Simulation summary

A native O interstitial in bixbyite indium sesquioxide (charge -1, spin 1/2, about C1 symmetry, nucleus: In with 7 O at 2.15 to 2.42 Å, 2.15 Å from the atom with the most spin) was studied in PBEsol on HSE06 geometries (remark: this charge is never the stable one), where its quadrupolar coupling constant C_Q of ¹¹⁵In equals 154 MHz and its Voronoi atomic spin population ρ equals -0.004 electrons.

Within r2SCAN on HSE06 geometries, Pt at the Ga position in indium gallium zinc oxide (InGaZnO₄) [P2/m, no. 10] (Ga and Zn ordered in rows, charge 0, spin 1/2, about Cs symmetry, nucleus: In with 6 O at 2.14 to 2.23 Å, 3.64 Å from the atom with the most spin, mean of 2 alike) is found to have a quadrupolar coupling constant C_Q of ¹¹⁵In of 156 MHz and a Voronoi atomic spin population ρ of 0.000 electrons.